According to r2SCAN on HSE06 geometries, the iron-nitrogen pair (Fe_{Ga}–N_{i}) in wurtzite gallium nitride (charge +2, spin 2, about C1 symmetry, nucleus: Ga with 4 N at 1.94 to 1.97 Å, 3.26 Å from the atom with the most spin) (remark: may be spin-contaminated; the isotropic part lacks core polarization; in a test radical the isotropic part was over 25% off the all-electron value) has a Fermi contact term for ⁶⁹Ga of 7.19 MHz and a ⁶⁹Ga anisotropic hyperfine parameter b (A∥ = a + 2b) of 1.57 MHz.